| formula | case | method | remark | 0 K dissociation energy [eV] |
|---|---|---|---|---|
| VO + OH⁺ product channel in the gas-phase dissociation of VO(OH)⁺ | - | ωB97M-V//ωB97X-D3(BJ) | not checked against measurements | 9.37 |
| Si + Cl⁺ dissociation channel of gas-phase SiCl⁺ | - | ωB97M-V//ωB97X-D3(BJ) | not checked against measurements | 10.33 |
| gas-phase dissociation SiH3(iBu)⁺ → SiH3 + iBu⁺ (rearranged) | - | ωB97M-V//ωB97X-D3(BJ) | not checked against measurements | 0.50 |
| the gas-phase dissociation c-C3F6O⁻ (rearranged) → C2F3O⁻ (SMILES F[C]1OC1(F)F) + CF3 | parent molecule: hexafluoropropylene oxide | ωB97M-V//ωB97X-D3(BJ) | not checked against measurements | 3.60 |
| removal of one neutral fluorine atom from gaseous SF4⁻ to leave SF3⁻ | - | ωB97M-V//ωB97X-D3(BJ) | not checked against measurements | 2.61 |
| the gas-phase dissociation RuFCl2⁻ → RuCl2⁻ + F | - | ωB97M-V//ωB97X-D3(BJ) | not checked against measurements | 4.09 |
| the gas-phase dissociation SeH(NMe2)⁺ → SeH + NMe2⁺ | - | ωB97M-V//ωB97X-D3(BJ) | not checked against measurements; a ground state's spin is unsure; the ion is taken intact, though it has a lower isomer | 3.09 |
| O2CH⁻ + ZnCl fragmentation channel of gas-phase ZnCl(O2CH)⁻ | - | ωB97M-V//ωB97X-D3(BJ) | not checked against measurements | 1.92 |
| loss of Cl⁻ from gaseous HfCl2Br2⁻ to give HfClBr2 | - | ωB97M-V//ωB97X-D3(BJ) | not checked against measurements | 2.91 |
| gas-phase dissociation HMe-amd⁺ → CH3NC(CH3)NH + CH3⁺ | parent molecule: N,N'-dimethylacetamidine | ωB97M-V//ωB97X-D3(BJ) | not checked against measurements | 5.26 |
| the gas-phase dissociation Mo(C2Me2)(CO)4⁻ → Mo(C2Me2)(CO)3⁻ + CO | C2Me2: 2-butyne | ωB97M-V//ωB97X-D3(BJ) | not checked against measurements | 0.62 |
| gas-phase dissociation SiH(NHtBu)2⁺ → SiH(NHtBu) + NHtBu⁺ (rearranged) | - | ωB97M-V//ωB97X-D3(BJ) | not checked against measurements | 2.17 |
| gas-phase Fe⁻ loss from Fe(O2CH)⁻ with O2CH as the neutral fragment | - | ωB97M-V//ωB97X-D3(BJ) | not checked against measurements; unsure, as CCSD(T) disagrees | 4.65 |
| gas-phase dissociation InCl(OEt)⁻ → InCl + OEt⁻ | - | ωB97M-V//ωB97X-D3(BJ) | not checked against measurements | 2.43 |
| removal of one neutral chlorine atom from gaseous Al(SiCl3)Cl2⁻ to leave Al(SiCl3)Cl⁻ | - | ωB97M-V//ωB97X-D3(BJ) | not checked against measurements | 3.92 |
| dissociation of gaseous Al(CF3)Cl2⁻ into AlCl2⁻ and CF3 | - | ωB97M-V//ωB97X-D3(BJ) | not checked against measurements | 2.48 |
| removal of one neutral hydrogen atom from gaseous Si2HCl5⁻ to leave Si(SiCl3)Cl2⁻ | parent molecule: pentachlorodisilane | ωB97M-V//ωB97X-D3(BJ) | not checked against measurements | 1.57 |
| In(NH2)2 + NH2⁺ product channel in the gas-phase dissociation of In(NH2)3⁺ | - | ωB97M-V//ωB97X-D3(BJ) | not checked against measurements | 5.77 |
| gas-phase dissociation GaH2(NHtBu)⁺ → GaH2⁺ + NHtBu | - | ωB97M-V//ωB97X-D3(BJ) | not checked against measurements | 2.54 |
| gas-phase dissociation AlH(NEt2)⁻ → AlH + NEt2⁻ | - | ωB97M-V//ωB97X-D3(BJ) | not checked against measurements | 2.76 |
| gas-phase dissociation La(iPrCp)2⁺ (rearranged) → La(iPrCp) + iPrCp⁺ (rearranged) | - | ωB97M-V//ωB97X-D3(BJ) | not checked against measurements; a ground state's spin is unsure; spin-contaminated | 7.29 |
| gas-phase dissociation SnCl2(OEt)⁻ → SnCl(OEt) + Cl⁻ | - | ωB97M-V//ωB97X-D3(BJ) | not checked against measurements | 2.04 |
| the gas-phase dissociation W(iPr)F5⁻ → WF5⁻ + iPr | - | ωB97M-V//ωB97X-D3(BJ) | not checked against measurements | 2.28 |
| OH⁻ + ZrF2 fragmentation channel of gas-phase ZrF2(OH)⁻ | - | ωB97M-V//ωB97X-D3(BJ) | not checked against measurements; a ground state's spin is unsure | 4.78 |